Computed values

ZrIn2Sb in P4mm was studied in r²SCAN, where its size of the Sb NMR quadrupolar coupling CQ equals 280 MHz and its highest ν_NQR(Sb) equals 83.9 MHz.